Simulation summary

Calculations on Zn3GeO4 (Cm) with rev-vdW-DF2 yield an average volume per atom of 13.1 Å³ per atom. Calculations on NbWCN (P3m1) with MACE-MPA-0 (machine-learned potential) yield an average volume per atom of 10.6 Å³ per atom. Calculations on Ta<sub>2</sub>LuYO<sub>8</sub> (P2, No. 3) (at p = 3 GPa) with PBEsol yield an average volume per atom of 11.6 Å³ per atom. Calculations on BaSrTi2O6 (P4/mmm) with r2SCAN yield an electron effective mass of 0.60 m₀. With CHGNet 0.3.0+D3(BJ) (machine-learned potential), we obtain for ZrSi<sub>3</sub>O<sub>8</sub> (C2, No. 5) an average volume per atom of 16.7 Å³ per atom. Calculations on Ti2Ni2GeSi (P21/m) with WC (remark: doubtful: the average over energy may be far from the value at the Fermi level itself, and can even change the other way) yield a DOS near E<sub>F</sub> (about ±0.4 eV) of 0.553 states/eV per atom. With vdW-DF2, we obtain for CdI2-type TiTe<sub>2</sub> a lowest Γ-point phonon frequency excluding acoustic modes (imaginary reported as negative) of 91.15 cm⁻¹. Calculations on Ga<sub>2</sub>Co<sub>3</sub>Fe<sub>3</sub>C (P4mm, No. 99) with PBE yield a magnetic moment of 0.81 Bohr magnetons per atom. Calculations on W<sub>3</sub>V<sub>2</sub>Ta (Cmmm, No. 65) (+0.75% [100] uniaxial strain) with LDA yield a lattice parameter along the a axis of 3.124 Å, a lattice parameter b of 4.436 Å, a c-axis length of 12.85 Å, a theoretical density of 15.55 g cm⁻³, a nearest-neighbor distance averaged over all atoms of 2.609 Å and a minimum first-shell distance around V of 2.588 Å. With PBE, we obtain for AlIn<sub>3</sub>Sc<sub>2</sub>N<sub>6</sub> (Cm, No. 8) a lattice parameter along the a axis of 16.72 Å, a lattice parameter b of 3.218 Å, a c-axis length of 5.585 Å, a theoretical density of 6.391 g cm⁻³, a nearest-neighbor distance averaged over all atoms of 2.222 Å and a conventional unit-cell parameter β of 109.4 deg. Calculations on BSb (P3m1, No. 156) with rev-vdW-DF2 yield a lowest Γ-point phonon frequency excluding acoustic modes (imaginary reported as negative) of 12.79 cm⁻¹. With MS2, we obtain for NiCoRuSi<sub>6</sub> (Imm2, No. 44) (remark: doubtful: it includes the strain energy of another functional's geometry) a formation energy of -0.22 eV atom⁻¹. Calculations on ordered AlP<sub>0.5</sub>As<sub>0.5</sub> (R3m, No. 160) (at p = 2 GPa) with PBE yield a lowest Γ-point phonon frequency excluding acoustic modes (imaginary reported as negative) of 86.85 cm⁻¹. With MACE-MPA-0 (machine-learned potential), we obtain for ordered Hf<sub>0.5</sub>Ti<sub>0.5</sub>Te<sub>2</sub> (P-4m2, No. 115) (remark: without LO-TO splitting) a top zone-centre optical mode of 155 cm⁻¹. With r2SCAN+rVV10, we obtain for a two-dimensional crystal of ordered GeSe<sub>0.5</sub>Te<sub>0.5</sub> a conduction band minimum below the vacuum level of 3.61 eV. With PET-MAD-S 1.6 (machine-learned potential), we obtain for hexagonal-diamond Ge (at p = 4.5 GPa) a lowest Γ-point phonon frequency excluding acoustic modes (imaginary reported as negative) of 56.93 cm⁻¹. With PBEsol, we obtain for Pt<sub>3</sub>Pd<sub>3</sub>Si<sub>2</sub> (Pmmm, No. 47) a theoretical density of 14.11 g cm⁻³, a nearest-neighbor distance averaged over all atoms of 2.695 Å, a lattice parameter along the a axis of 3.836 Å, a lattice parameter b of 3.883 Å, a c-axis length of 7.588 Å and a mean Pt-site bond distance (CN = 12) of 2.715 Å. Calculations on SnPb3TeSe3 (Cm) with PBE yield an average volume per atom of 31.5 Å³ per atom. With PBE, we obtain for Bi2FeAlO6 (R3) (remark: not the ground state; doubtful) a directional harmonic mean hole mass ⟨1/m<sub>h</sub>*⟩⁻¹ of 4.325 m₀. With PBEsol, we obtain for KNaMgF4 (I4mm) (-1.2% biaxial strain in the (001) plane) an energy relative to the unstrained structure of 1.927 meV/atom and an average in-plane stress (tensile positive) of -1.476 GPa. Calculations on W2MoO9 (Cmmm) (-1% biaxial strain in the (001) plane) with PBE yield a computed bandgap energy of 0.28 eV. With PBEsol, we obtain for Sr<sub>2</sub>Na<sub>2</sub>CS (P-6, No. 174) (-1.5% [0001] uniaxial strain) an average strain perpendicular to the loading direction of 0.505 %. With optB88-vdW, we obtain for a two-dimensional crystal of InTe (using the InSe cell parameters) (remark: without LO-TO splitting) a top zone-centre optical mode of 216 cm⁻¹. With PBEsol, we obtain for ScRuFe2O6 (R3) a formation energy of -1.71 eV atom⁻¹.